Task: estimate the r2SCAN result for SmBi2O4Cl (P4/mmm).
Answer: bismuth electric field gradient (V_zz) -23.4 ×10²¹ V/m², EFG asymmetry parameter η at the Bi site 0.00, magnitude of C_Q(Bi) 239 MHz, frequency of the uppermost Bi NQR line 39.8 MHz, oxygen electric field gradient (V_zz) 7.14 ×10²¹ V/m² and EFG asymmetry parameter η at the O site 0.93

Task: estimate the r²SCAN+rVV10 result for Ca2Sc2Bi2S (I4/mmm).
Answer: calcium electric field gradient (V_zz) -2.34 ×10²¹ V/m², EFG asymmetry parameter η at the Ca site 0.00, magnitude of C_Q(Ca) 2.31 MHz, frequency of the uppermost Ca NQR line 0.495 MHz, scandium electric field gradient (V_zz) -6.57 ×10²¹ V/m² and EFG asymmetry parameter η at the Sc site 0.37

Task: estimate the r2SCAN result for SrMgPt2Ga4 (Amm2).
Answer: strontium electric field gradient (V_zz) 6.62 ×10²¹ V/m², EFG asymmetry parameter η at the Sr site 0.58, magnitude of C_Q(Sr) 48.8 MHz, frequency of the uppermost Sr NQR line 7.91 MHz, magnesium electric field gradient (V_zz) -1.72 ×10²¹ V/m² and EFG asymmetry parameter η at the Mg site 0.99

Q: What does r²SCAN+rVV10 give for Rb4OI2 (I4/mmm)?
A: The oxygen electric field gradient (V_zz) is 0.62 ×10²¹ V/m², the EFG asymmetry parameter η at the O site is 0.00, the magnitude of C_Q(O) is 0.386 MHz, the frequency of the uppermost O NQR line is 0.116 MHz, the iodine electric field gradient (V_zz) is -2.58 ×10²¹ V/m² and the EFG asymmetry parameter η at the I site is 0.00.

Task: estimate the r2SCAN result for Ni7InSb2 (I4/mmm).
Answer: indium electric field gradient (V_zz) -2.89 ×10²¹ V/m², EFG asymmetry parameter η at the In site 0.00, magnitude of C_Q(In) 54.0 MHz, frequency of the uppermost In NQR line 9.00 MHz, antimony electric field gradient (V_zz) -7.78 ×10²¹ V/m² and EFG asymmetry parameter η at the Sb site 0.00

Task: estimate the r2SCAN result for La2NiIr (Amm2).
Answer: nickel electric field gradient (V_zz) 4.25 ×10²¹ V/m², EFG asymmetry parameter η at the Ni site 0.17, magnitude of C_Q(Ni) 16.7 MHz and frequency of the uppermost Ni NQR line 8.37 MHz

Q: What does r2SCAN give for MnRh4Zn2Ge (P4/mmm)?
A: The manganese electric field gradient (V_zz) is -0.23 ×10²¹ V/m², the EFG asymmetry parameter η at the Mn site is 0.03, the magnitude of C_Q(Mn) is 1.87 MHz, the frequency of the uppermost Mn NQR line is 0.560 MHz, the rhodium electric field gradient (V_zz) is 2.23 ×10²¹ V/m² and the EFG asymmetry parameter η at the Rh site is 0.61.

Task: estimate the r²SCAN+rVV10 result for C15H18Br3ClO3 (C2).
Answer: chlorine electric field gradient (V_zz) 34.9 ×10²¹ V/m², EFG asymmetry parameter η at the Cl site 0.02, magnitude of C_Q(Cl) 69.0 MHz and frequency of the uppermost Cl NQR line 34.5 MHz

Task: estimate the r2SCAN result for V4Ge2C (Pbam).
Answer: germanium electric field gradient (V_zz) -11.1 ×10²¹ V/m², EFG asymmetry parameter η at the Ge site 0.30, magnitude of C_Q(Ge) 52.8 MHz, frequency of the uppermost Ge NQR line 8.73 MHz, carbon electric field gradient (V_zz) -0.22 ×10²¹ V/m² and EFG asymmetry parameter η at the C site 0.40

Task: estimate the r2SCAN result for TiV4Ga (Cmmm).
Answer: titanium electric field gradient (V_zz) -5.81 ×10²¹ V/m², EFG asymmetry parameter η at the Ti site 0.06, magnitude of C_Q(Ti) 34.7 MHz, frequency of the uppermost Ti NQR line 7.43 MHz, gallium electric field gradient (V_zz) -1.42 ×10²¹ V/m² and EFG asymmetry parameter η at the Ga site 0.03

Task: estimate the r²SCAN+rVV10 result for CuSO3 (C2/m).
Answer: copper electric field gradient (V_zz) -5.11 ×10²¹ V/m², EFG asymmetry parameter η at the Cu site 0.24, magnitude of C_Q(Cu) 27.2 MHz, frequency of the uppermost Cu NQR line 13.7 MHz, sulfur electric field gradient (V_zz) -21.3 ×10²¹ V/m² and EFG asymmetry parameter η at the S site 0.15

Task: estimate the r2SCAN result for Th4Ge3N2 (C2/m).
Answer: nitrogen electric field gradient (V_zz) -0.96 ×10²¹ V/m², EFG asymmetry parameter η at the N site 0.19, magnitude of C_Q(N) 0.474 MHz and frequency of the uppermost N NQR line 0.379 MHz